intermetallic LiAu₈ (I4/mmm, #139)
functional: anisotropic Eliashberg theory in r2SCAN
Tc (anisotropic Eliashberg, r2SCAN): 0.0 K